r2SCAN meta-GGA gives cubic PdIrHfSc (F4̄3m) an elastic stiffness constant C11 of 204 GPa, an elastic stiffness constant C12 of 155 GPa and an elastic stiffness constant C44 of 63.3 GPa.
r2SCAN meta-GGA predicts that trigonal Cd₂MgAs₂ (P3̄m1) has a me* (DOS) of 0.41 m₀, a 300 K effective density of conduction-band states NC of 6.5e+18 cm^-3, an energy difference between the first and second conduction bands of 1.05 eV, an effective mass (holes) of 0.55 m₀, a DOS effective mass m*_DOS (holes) of 1.6 m₀ and a valence-band effective DOS at 300 K of 4.9e+19 cm^-3.
HSE06 hybrid DFT predicts that rhombohedral Fe₂MgPbO₆ (R3) has a largest sphere-integrated Fe moment magnitude of 3.99 μ_B.
r2SCAN meta-GGA gives rhombohedral In₂MgBiO₆ (R3) a calculated VBM–CBM gap of 0.13 eV.